We ran r2SCAN on Sc-substituted wurtzite GaN (41.7% cation-site substitution) ((0001) film at +3% biaxial strain, one quasi-random Ga28Sc20N48 cell, uniform polarization reversal through the layered hexagonal structure) (remark: not checked against measurements) and found that its energy barrier to polarisation reversal, ΔE_b is 127.9 meV per formula unit and its ΔE between final and initial polarization states, E_final − E_initial, with dopants kept on their original sites is -1.2 meV per formula unit.

We ran PBEsol on polar orthorhombic (Pca21) HfO2 with Lu on 12.5% of the cation sites and Ta on 12.5% of the cation sites (stress-free, one quasi-random Hf24Lu4Ta4O64 cell, uniform polarization reversal with oxygen crossing the cation planes, through Pbcm) (remark: not checked against measurements) and found that its energy barrier to polarisation reversal, ΔE_b is 158.7 meV per formula unit, its ΔE between final and initial polarization states, E_final − E_initial, with dopants kept on their original sites is 0.0 meV per formula unit and its c-axis spontaneous polarization, half the polarization change on switching is 67.5 μC cm⁻².

We ran PBEsol on wurtzite Al0.75Sc0.25N with 2.08% Zn on the cation sublattice and 2.08% O on the anion sublattice (stress-free, one quasi-random Al35Sc12ZnN47O cell, uniform polarization reversal through the layered hexagonal structure) (remark: not checked against measurements) and found that its energy barrier to polarisation reversal, ΔE_b is 95.8 meV per formula unit and its ΔE between final and initial polarization states, E_final − E_initial, with dopants kept on their original sites is 9.7 meV per formula unit.

When wurtzite Al0.67Sc0.33N with La on 16.7% of the cation sites ((0001) film at 0% biaxial strain, one quasi-random Al24Sc16La8N48 cell, lowest unconstrained path found for polarization reversal in 48 formula units) is calculated with r2SCAN (remark: not checked against measurements), the energy barrier to polarisation reversal, ΔE_b is 33.0 meV per formula unit.

When Ge-doped o-ZrO2 (Pca2₁) at 12.5% of the cation sites, with the dopants layered in successive adjacent cation planes perpendicular to a (stress-free, Zr28Ge4O64 cell, uniform polarization reversal with oxygen crossing the cation planes, through Pbcm) is calculated with r2SCAN (remark: not checked against measurements), the energy barrier to polarisation reversal, ΔE_b is 185.1 meV per formula unit, the ΔE between final and initial polarization states, E_final − E_initial, with dopants kept on their original sites is 1.2 meV per formula unit and the c-axis spontaneous polarization, half the polarization change on switching is 85.8 μC cm⁻².

When ZrO2:Ti (Pca2₁, Ti on 6.25% of cation sites) ((111) film at 0% biaxial strain, one quasi-random Zr30Ti2O64 cell, uniform polarization reversal through the tetragonal structure) is calculated with LDA (remark: not checked against measurements), the energy barrier to polarisation reversal, ΔE_b is 37.5 meV per formula unit, the ΔE between final and initial polarization states, E_final − E_initial, with dopants kept on their original sites is 2.5 meV per formula unit and the c-axis spontaneous polarization, half the polarization change on switching is 56.9 μC cm⁻².

When ZrO2:Ce (Pca2₁, Ce on 6.25% of cation sites) ((001) film at -2% biaxial strain, one quasi-random Zr30Ce2O64 cell, uniform polarization reversal through the tetragonal structure) is calculated with r2SCAN+rVV10 (remark: not checked against measurements), the energy barrier to polarisation reversal, ΔE_b is 34.8 meV per formula unit, the ΔE between final and initial polarization states, E_final − E_initial, with dopants kept on their original sites is 2.8 meV per formula unit and the c-axis spontaneous polarization, half the polarization change on switching is 57.3 μC cm⁻².

When polar Pca2₁ ZrO2 containing Gd on 6.25% of cation sites together with compensating O-site vacancies on 1.56% of O sites ((001) film at -1% biaxial strain, one quasi-random Zr30Gd2O63 cell, uniform polarization reversal through the tetragonal structure) is calculated with PBEsol (remark: not checked against measurements), the energy barrier to polarisation reversal, ΔE_b is 27.5 meV per formula unit, the ΔE between final and initial polarization states, E_final − E_initial, with dopants kept on their original sites is 16.6 meV per formula unit and the c-axis spontaneous polarization, half the polarization change on switching is 50.9 μC cm⁻².